compound & symmetry & system & theory & remark & result \\
\hline
am-InGaZnO$_4$ & - & O atom (bonded to 1 In, 1 Ga and 2 Zn; 3.45 Å from the defect) at an O vacancy holding one H (charge +1; as H on metal; the missing O was bonded to 2 In, 1 Ga and 1 Zn; nearest metals Ga at 1.7 Å, In at 2.4 Å, Zn at 2.6 Å, In at 2.8 Å and Zn at 3.2 Å) & LAK on r2SCAN geometries & such values missed their lab check; a learned potential made the glass; the sign means little, as η is near 1 & NQCC C_Q for ¹⁷O 2.90 MHz \\
4H-SiC(0001) with 1 ML of H (one atop each surface Si) & - & reaction Si-H* + Hf(NMe2)4 → Si-NMe2* + HfH(NMe2)3 (Hf(NMe2)4 = tetrakis(dimethylamido)hafnium), slab cell with a surface area of 0.98 nm² & rev-vdW-DF2//r2SCAN+rVV10 & r2SCAN+rVV10 missed its lab check on barriers; on the hexagonally stacked one of this polytype's two terraces & activation energy E$_a$ referenced to the adsorbed state 2.06 eV; TS energy relative to separated reactants 1.50 eV \\
fluorinated α-Al2O3(0001), with 15.3 F per nm² & - & reaction Al(OCH3)* + F* + Si(CH3)3(OCH3)(g) → Al(OCH3)2* + SiF(CH3)3(g) at a top Al atom (originally bonded to 3 O and 3 F), 1.37 nm² cell & HSE06-D3(BJ)//r2SCAN+rVV10 & not checked against measurements; a state may be metastable & reaction energy of the ligand uptake step -0.28 eV \\
clean (110) facet of W & - & reaction C4H7O* + H2 → butanal + H* at a full inhibitor layer of butanal (bound by butanal → C4H7O* + ½ H2; 4.0 per nm²), supercell area 1.48 nm², p$_{gas}$ = 10 Pa & transition-state theory on optB88-vdW//r2SCAN+rVV10 & r2SCAN+rVV10 missed its lab check on layers' densities and losses & Arrhenius desorption energy E$_{des}$ of the gaseous product, T = 250 °C 2.15 eV; log10 of the rate coefficient for desorption of the gaseous product in s⁻¹ at 250 °C -1.8 \\
dissociation of adsorbed COH into CO* and H* on Si-terminated TaSi$_2$(10$\bar{1}$2) & - & - & rev-vdW-DF2 & this method missed its lab check & activation barrier relative to the adsorbed reactant 0.47 eV \\
[Sn(HO$_2$)(OH)$_5$]²⁻(aq) + H$_2$O$_2$(aq) ⇌ [Sn(HO$_2$)$_2$(OH)$_4$]²⁻(aq) + H$_2$O & - & ligand, in any protonation state: peroxide & PBE0-D3(BJ)/SMD//B3LYP-D4 with 12 explicit outer waters & not checked against measurements, and ωB97M-V/SMD's mean absolute error on binding constants is 1.8 log units & log10(K$_{eq}$) at T = 25 °C 0.2 \\
clean (0001) facet of Ru & - & reaction Ru(tmm)(CO)3 → C7H5O3Ru* + H* (by C-H scission; Ru(tmm)(CO)3 = tricarbonyl(trimethylenemethane)ruthenium) at a full inhibitor layer of 1,3-dimethylimidazol-2-ylidene (bound by IMe → C5H7N2* + ½ H2; 3.8 per nm²), less one molecule per cell,, slab cell with a surface area of 1.57 nm² & r2SCAN+rVV10 & - & C–H distance between the reacting atoms in the transition state 1.48 angstrom; H–Ru distance between the reacting atoms in the transition state 1.65 angstrom; C–Ru distance between the reacting atoms in the transition state 2.11 angstrom \\
*CHNH → *CH + *NH on the Al-terminated (110) facet of Al$_3$Ti & - & - & optB88-vdW//rev-vdW-DF2 & the same calculation in rev-vdW-DF2 missed its lab check & activation barrier relative to the adsorbed reactant 0.52 eV \\
interstitial H near the interface of amorphous ZrO2 on amorphous Al2O3 & - & 3.3 Å into the amorphous ZrO2 from interface 1, bonded to 1 O at charge +1, bonded to 2 Zr at charge -1 & hybrid DFT (HSE06) & one site in one model; one charge is only metastable; the glass itself may hold the carrier; this method missed its lab check; includes rebonding & ε$_{vert}$(0→+1) − E$_{VBM}$(a-ZrO$_2$) 0.16 eV; reorganisation energy released in charge state +1 after vertical charge transition from 0 5.65 eV; ΔQ (+1/0) 4.4 amu^½ Å \\
non-crystalline In-Zn oxide of metal composition In:Zn = 5:1 & - & O atom (bonded to 3 In and 1 Zn; 3.20 Å from the defect) at interstitial H (charge +1; as a hydroxyl; nearest metals Zn at 2.2 Å, In at 2.5 Å, In at 2.5 Å, Zn at 2.7 Å and In at 2.8 Å) & LAK on r2SCAN geometries & such values missed their lab check; a learned potential made the glass & NQCC C_Q for ¹⁷O -1.66 MHz \\
Σ7 (111) twist grain boundary in diamond-cubic Si & - & - & DFT (PBEsol) & from thin grains and few k-points, so it can be tenths of an eV off; may depend on the cell's size & highest occupied state energy referenced to the bulk valence-band maximum 0.03 eV; lowest unoccupied state energy referenced to the bulk conduction-band minimum 0.21 eV \\
tungsten silicide WSi$_2$ & - & [1$\bar{1}$1] step on the (110) surface, C11b structure, unreconstructed, one layer high, from the vicinal (3 2 -1) surface with terraces 9.8 Å wide, lowest-energy edge termination in PBEsol at midway chemical potentials, whose least coordinated atom is Si with 5 neighbours, stoichiometric, for the W atom with 8 neighbours within 3.13 Å & DFT (PBEsol) & - & displacement Δz from the ideal bulk site along the outward normal of the vicinal surface -0.15 angstrom; average bond length change relative to bulk -1.5 %; centre of the occupied d band (ε$_d$ − E$_F$) -2.41 eV \\
trimethylsilylated α-cristobalite SiO$_2$(101) (2.4 OSiMe3/nm², 2.4 OH/nm²) & - & O atom (in CO2; bonded to C, and to Si of the surface; accepting an H bond from O) of reacted CO2 (turned into C2H3O2 (with CH3 from the slab, on Si)), at a coverage of 0.61/nm² & r2SCAN+rVV10 & one of several forms of this termination; other products may be lower & O–C bond length 1.36 angstrom; r(O_ads–Si_surf) 1.71 angstrom; hydrogen-bond distance to the H of the donor O–H group 1.79 angstrom; vertical position with respect to the top non-H surface atom prior to adsorption -1.4 angstrom \\
SiH$_2$I$_2$* → SiHI$_2$* + H* on O-precovered, Si-terminated tetragonal MoSi$_2$(112) (12.1 O/nm²) & - & lateral cell area: 1.24 nm² & optB88-vdW//rev-vdW-DF2 & not checked against measurements; the surface itself rearranges; the layer has a lower arrangement that the search missed; may include a further rebuilding of the surface & ΔE$_{rxn}$ (species adsorbed separately) -0.29 eV \\
the reaction CH3C(CH)CH3* → CH3C(C)CH3* + H* on Ir(111) & - & - & harmonic transition-state theory on r2SCAN+rVV10//rev-vdW-DF2 & the same calculation in rev-vdW-DF2 missed its lab check on barriers & log10 of the forward rate constant in s⁻¹ at 200 °C 13.0; log10 of the forward rate constant in s⁻¹ at 300 °C 13.1; log10 of the forward rate constant in s⁻¹ at 400 °C 13.1; log10 of the reverse rate coefficient in s⁻¹ per surface site at 300 °C, for unit coverages of the reacting species 5.3 \\
single iridium adatom on a bare TiC(100) surface & - & unreacted with the surface & r2SCAN+rVV10 & this method missed its lab check & adatom binding energy E$_b$, free-atom reference (positive = bound) 5.07 eV \\
amorphous In-Ga-Zn oxide (In:Ga:Zn = 4:2:3) & - & O atom (bonded to 1 In, 2 Ga and 1 Zn at 1.89 to 2.61 Å), defect-free, quenched sample 2 & LAK on r2SCAN geometries & such values missed their lab check; a learned potential made the glass & NQCC C_Q for ¹⁷O -3.23 MHz \\
wurtzite AlN with Gd on 16.7% of the cation sites & - & (0001) film at 0% biaxial strain, one quasi-random Al40Gd8N48 cell, single domain & DFT (PBEsol) & not checked against measurements & e33 1.71 C m⁻²; e31 -0.72 C m⁻²; e15 -0.42 C m⁻²; piezoelectric modulus e$_{31}$,f of a laterally clamped film -1.43 C m⁻² \\
Ta & Im$\bar{3}$m & tensile loading in the [111] direction, uniaxial stress state & DFT (r2SCAN) & the structure may change to another form before the highest stress; past the first instability in r2SCAN & interatomic distance for the most elongated Ta–Ta neighbor pair under 37.5% tensile strain 3.933 angstrom; interatomic distance for the most elongated Ta–Ta neighbor pair under 40% tensile strain 4.005 angstrom; interatomic distance for the most elongated Ta–Ta neighbor pair under 42.5% tensile strain 4.076 angstrom \\
one layer of pseudomorphic Ag on Mo(110) & - & - & RPBE & the clean slab's structure differs between functionals; the added element's arrangement is assumed & E$_{vac}$ − E$_F$ 4.25 eV \\
sphalerite-structure AlN:B (6.25 at.% of cations) & - & stress-free, Al$_{45}$B$_3$N$_{48}$ SQS supercell, one configuration & DFT (r2SCAN) & not checked against measurements & a lattice parameter 4.326 angstrom \\
NiAs-type NiSb & - & - & TASK & not checked against measurements & resistivity–mean free path product for transport along a, constant-λ approximation 9.90 ×10⁻¹⁶ Ω m²; product of bulk resistivity and electron mean free path for current along c, with constant mean free path 10.4 ×10⁻¹⁶ Ω m²; orientation-averaged ρ₀λ figure of merit in the constant-mean-free-path approximation 10.1 ×10⁻¹⁶ Ω m² \\
third intermediate in the aqueous cleavage of the Si-O bond of SiF3-OSiH3 (a cluster model of SiO2) by H3PO4 & - & 3 further explicit waters, etchant at 1 mol/L, associative path; at this point: adduct & B3LYP-D4/C-PCM & - & Si–O_LG distance (LG: leaving group) 1.867 angstrom \\
free-standing HfO$_2$ slab (parent phase: monoclinic P21/c, orientation: (011), cation layers: 3) & - & uncovered surfaces & r2SCAN+rVV10 & the same calculation in HSE06 missed its lab check; the k-mesh can miss a band edge & ionisation energy from the bulk band edge (face with the higher vacuum level) 7.20 eV; ionisation energy from the bulk band edge (face with the lower vacuum level) 6.55 eV \\
the reaction MoCp(NH)* → Mo(NH)* + (Cp)* on Mo/N-terminated β-Mo2N(001) & - & - & optB88-vdW//rev-vdW-DF2 & this method puts whole depositions too far uphill; the program warned about an electronic state & ΔE$_{rxn}$ (species adsorbed separately) 1.32 eV \\
HBr-covered AlN(10$\bar{1}$0) (4.3 HBr/nm², initially bare) & - & A = 0.93 nm² per surface cell & r2SCAN+rVV10 & - & mean Bader charge before modification of surface N bonded to 1 H of the added atoms -2.42 e; mean atoms-in-molecules (AIM) Bader charge after the modification for surface N having 1 added H in its coordination shell -2.10 e; avg. N-Al back bond length, surface before modification, intact bonds, surface N with 1 added H 1.804 angstrom; final mean length of surviving N–Al back bonds at surface N coordinated by 1 added H 1.881 angstrom \\
reaction Ir(cyclo[CCHCHCHCH])(C2H4)2* → Ir(C2H4)2* + cyclo[CCHCHCHCH]* on Si-terminated IrSi(011) (axes b < a < c) & - & - & r2SCAN+rVV10//rev-vdW-DF2 & the same calculation in rev-vdW-DF2 missed its lab check & activation barrier relative to the adsorbed reactant 0.92 eV \\
non-crystalline In–Ga–Zn oxide with [In]:[Ga]:[Zn] = 5:1:3 & - & Zn atom (neighbours O at 1.93, 2.01, 2.09 and 2.17 Å; nearest metal Zn at 2.92 Å; 2.03 Å from the defect) at an O vacancy (charge +2; the missing O was bonded to 1 In, 1 Ga and 2 Zn; nearest metals Zn at 2.0 Å, Zn at 2.3 Å, In at 2.6 Å, Ga at 2.9 Å and Ga at 3.2 Å) & LAK ΔSCF on r2SCAN geometries & not checked against measurements; a learned potential made the glass; includes a lasting rearrangement of the glass; without the cell's charged background, about 0.2 eV higher per unit of positive charge & zinc 2p core-level binding energy minus its mean value in the film without defects 0.53 eV \\
oxygen vacancy complexed with NH in the vicinity of the SiO$_2$/InGaZnO$_4$ interface (both amorphous, model 2) & - & a-SiO$_2$ side of interface 1, d = 1.7 Å & hybrid DFT (HSE06) & one site in one model; the passivant doesn't stay bonded at the defect & total spin magnetisation in charge state +3 1 μ_B; largest Hirshfeld atomic magnetic moment, on N, in charge state +3 0.57 μ_B \\
the reaction Co(CO)3* → Co(CO)2* + CO* on Si-terminated CoSi2(111) & - & - & optB88-vdW//rev-vdW-DF2 & the same calculation in rev-vdW-DF2 missed its lab check; no saddle, as the path falls straight to the products & forward barrier on the proposed reaction coordinate, measured from the adsorbed reactant 0.39 eV \\
P–Ru pair (neutral atoms, isolated) & - & lowest state identified, atoms colliding head-on, vs. initial relative kinetic energy & scalar-relativistic CCSD(T) & not checked against measurements & apsis of the collision at 1000 eV 0.535 angstrom; apsis of the collision at 3000 eV 0.3644 angstrom \\
Zn–Bi pair (neutral atoms, isolated) & - & lowest-lying state found, unrestricted orbitals & scalar-relativistic r2SCAN & - & number of excess majority-spin electrons at a distance of 0.35 Å 3; number of excess majority-spin electrons at a distance of 0.45 Å 1; number of excess majority-spin electrons at a distance of 0.5 Å 1; number of excess majority-spin electrons at a distance of 0.6 Å 1; number of excess majority-spin electrons at a distance of 0.7 Å 1; number of excess majority-spin electrons at a distance of 0.8 Å 1 \\